With r2SCAN meta-GGA, we obtain for C2N4NaSc (space group Pbcn, no. 60) a quadrupole coupling size (Sc) of 3.60 MHz, a highest NQR line (Sc) of 0.713 MHz, a field gradient Vzz (C) of -4.13 ×10²¹ V/m² and a field gradient's asymmetry (C) of 0.02.